## free-standing (010) slab of polar orthorhombic (Pca21) ZrO2 with 4 cation layers, c-axis polarization, substitution of 2 F for one O on both sides of the slab (2 per side, cell area 27 Å²)
PBEsol on r²SCAN+rVV10 geometries results
remark: not checked against measurements
energy of the crystal that it was cut from relative to the bulk monoclinic (P21/c) phase: 52.3 meV per cation

## hydroxylated α-quartz SiO2(0001) (9.7 geminal OH/nm²), surface O atom (bonded to Si, and to Hf of the adsorbate; 0.3 Å below the adsorbate-free surface's top heavy atom) beside the adsorbed product of the step O-H* + HfCl4 → O-HfCl3* + HCl, areal coverage of 0.70 per square nanometer
HSE06 ΔSCF on r²SCAN+rVV10 geometries results
remark: its lab check passed, but had no case like this; the product may have lower forms
core-level O 1s binding energy (from the vacuum level of the adsorbate-free surface, calibrated to one measured line): 537.18 eV
core-level O 1s binding-energy shift (relative to the substrate's own line): -0.80 eV

## monoclinic HfO2 (P21/c), Ti atom occupying a Hf lattice site, total spin moment of 0 μB in the 0 charge state and 1 μB in the -1 charge state
r2SCAN results
remark: the host also self-traps holes; such values missed their lab check
emission width at 0 K (hole capture at charge -1): 0.53 eV

## alpha-Al2O3 (R-3c), N on O's site next to Si on Al's site, charge 0, C1 symmetry, local vibrational mode: the only one, mainly a stretch of Si-N
r2SCAN results
remark: its lab check passed, but had no case like this
isotope shift of the harmonic wavenumber (¹⁵N in place of ¹⁴N at the defect's N): -23.6 cm-1
isotope shift of the harmonic wavenumber (³⁰Si in place of ²⁸Si at the defect's Si): -3.5 cm-1

## H⁻ + B(AsH3)⁺ ion-pair channel of gas-phase BH(AsH3) under electron impact
CCSD(T)//ωB97X-D3(BJ) results
remark: not checked against measurements; a ground state's spin is unsure; a species has a lower, rearranged form; the neutral has a lower form
thermochemical threshold energy at 0 K: 9.43 eV

## gaseous MoH2F3, name: trifluorodihydridomolybdenum
ωB97M-V without VV10//ωB97X-D3(BJ) results
remark: not checked against measurements
mean static electronic polarizability: 6.18 Å³

## a-In–Ga–Zn–O with cation ratio In:Ga:Zn = 1:1:2, O atom (bonded to 2 In and 1 Ga; 3.26 Å from the defect) at an O vacancy holding two H (charge +2; as one H on metal and a hydroxyl; the missing O was bonded to 1 In, 1 Ga and 2 Zn; nearest metals In at 2.0 Å, Zn at 2.2 Å, Zn at 2.4 Å, Ga at 2.6 Å and Zn at 3.5 Å)
HSE06 on r²SCAN geometries results
remark: such values missed their lab check; a learned potential made the glass; includes a lasting rearrangement of the glass; the sign means little, as η is near 1
quadrupole coupling C_Q of ¹⁷O: 3.77 MHz

## substitutional Hf on the Zr site in freestanding 1T-ZrSe2 monolayer
r²SCAN+rVV10 + SOC results
remark: such values missed their lab check
transition level above valence band (+2/0): -0.88 eV
transition level below conduction band (+2/0): 1.56 eV
transition level relative to the vacuum level (+2/0): -6.71 eV